Crystal & Space group & Theory & Energy gap at the r²SCAN level with spin–orbit interaction [eV] \\
\hline
hexagonal K₂HgCdSb₂ & #187 & r²SCAN with spin-orbit coupling & 0.22 \\
monoclinic SnGeS₂ & #11 & r²SCAN with spin-orbit coupling & 0.00 \\
orthorhombic SrPb₂ & #62 & r²SCAN with spin-orbit coupling & 0.09 \\
rhombohedral SrFe₃NiP₁₂ & #148 & r²SCAN with spin-orbit coupling & 0.00 \\
tetragonal Pb₃MgSe₂S₂ & #139 & r²SCAN with spin-orbit coupling & 0.10 \\
tetragonal ZnGeAs₂ & #115 & r²SCAN with spin-orbit coupling & 0.00 \\